Computed values

the reaction CH2C* → CH2* + C* on Ru(0001) was studied in r2SCAN+rVV10//rev-vdW-DF2 (remark: the same calculation in rev-vdW-DF2 missed its lab check), where its forward activation barrier from the adsorbed reactant equals 1.49 eV.